Q: What does r2SCAN give for intermetallic Ru4PtCu3Al8 (space group Amm2)?
A: The mean atomic volume is 13.3 Å^3/atom.

Q: What does PET-OMat-S+D3(BJ) (machine-learned potential) give for ZnCu2GeS3Te (space group P1) (P = 2 GPa)?
A: The mean atomic volume is 19.6 Å^3/atom.